Compound; Space group; Case; Theory; Binding energy from the valence band top [eV]; Binding energy shift [eV]; Screening part of the shift [eV]
CrVO4-type FePO4; -; inner-shell 2p electrons of Fe atoms, reference: LaFePO, in space group 129; r2SCAN; 708.68; 1.88; 0.48
trigonal SrRu2O6; P-31m; inner-shell 3d electrons of Ru atoms, reference: ruthenium, in space group 194; r2SCAN; 281.73; 1.73; 0.38
stannite Cu2MnSnS4; I-42m; inner-shell 2p electrons of Mn atoms, reference: ferromagnetic MnP, in space group 62; r2SCAN; 639.16; 0.46; 1.12
RbFe2Te3; Cmcm; Fe 2p core level, reference: LaFePO, in space group 129; r2SCAN; 707.54; 0.74; 0.04